Simulation summary

We ran PET-OMat-S (machine-learned potential) on TiTa3Nb4 (P4/mmm, no. 123) and found that its bulk modulus is 164 GPa. We ran PBEsol on CaY2TiO6 (R3, no. 146) and found that its bulk modulus is 137 GPa. When Cs2NbF4 (I4/mmm, no. 139) is calculated with PET-OMat-S (machine-learned potential), the bulk modulus is 31 GPa. When GaIn2Sb3 (P3m1, no. 156) is calculated with PET-OMAD-S (machine-learned potential), the bulk modulus is 43 GPa. We ran PBEsol on CuHf3N4 (Pm-3m, no. 221) and found that its bulk modulus is 276 GPa. We ran PBEsol on Ga3SbN3As (P3m1, no. 156) and found that its bulk modulus is 118 GPa. When NbVW2 (F-43m) is calculated with PET-OMAD-S (machine-learned potential), the bulk modulus is 223 GPa. When Ti2MoAu (Fm-3m, no. 225) is calculated with EAM (force field), the bulk modulus is 147 GPa. When ordered MnFeIn1.5Ga0.5 (Fmmm, no. 69) is calculated with SevenNet-l3i5 (machine-learned potential) (remark: not the ground state; doubtful: it relaxed to a cell whose proportions differ from the given one's by over 8%), the bulk modulus is 106 GPa. When KSrP (F-43m, no. 216) is calculated with LDA, the bulk modulus is 32 GPa. We ran PBEsol on MgLaCuP2 (P3m1, no. 156) and found that its bulk modulus is 83 GPa. When rock-salt lanthanum monophosphide is calculated with r²SCAN, the bulk modulus is 76 GPa. In the lab, it shows a bulk modulus of 67 GPa.